Computed values

We ran r2SCAN on substitutional palladium on the indium site (Pd(In)) in bixbyite indium(III) oxide (space group Ia-3) (on the In site with 6 O neighbours at a mean 2.18 Å, net spin 0 μB at charge +1 and 1 μB at charge 0) (remark: one charge would lose its carrier to a band; from an extrapolated curve; such barriers missed their lab check, and real ones can be far lower) and found that its Marcus activation energy for electron capture by the defect in charge state +1 is 0.30 eV. When substitutional yttrium on the germanium site (Y(Ge)) in quartz-type germania (net spin 2 μB at charge +1 and 1 μB at charge 0) is calculated with HSE06 (remark: it has rearranged away from the named sites; the same atoms are lower as another defect; the spin is unsure; the carrier changes its orbital on the way; a real capture probably passes through an excited state; one vibration describes it poorly; such barriers missed their lab check, and real ones can be far lower), the Marcus activation energy for electron capture by the defect in charge state +1 is 1.60 eV and the hole capture barrier from Marcus theory (initial charge state 0) is 0.01 eV. When the complex formed by a zinc substitutional and fluorine in an interstitial position (Zn(Si)–Fᵢ) in silicon-I (net spin 2 μB at charge +1 and 1 μB at charge 0) is calculated with r2SCAN (remark: the spin is unsure; one charge would lose its carrier to a band; a real capture probably passes through an excited state; from an extrapolated curve; such barriers missed their lab check, and real ones can be far lower), the Marcus activation energy for electron capture by the defect in charge state +1 is 2.46 eV and the hole capture barrier from Marcus theory (initial charge state 0) is 0.11 eV. We ran r2SCAN on P on O's site in beta-Ga2O3 (space group C2/m) (on the O site with 3 Ga neighbours at a mean 1.91 Å, net spin 0 μB at charge +1 and 1 μB at charge 0, in a metastable form at charge +1) (remark: a lower electronic state was found; one charge is never the lowest (negative U); one vibration describes it poorly; the host also self-traps holes; from an extrapolated curve; such barriers missed their lab check, and real ones can be far lower) and found that its hole capture barrier from Marcus theory (initial charge state 0) is 0.00 eV.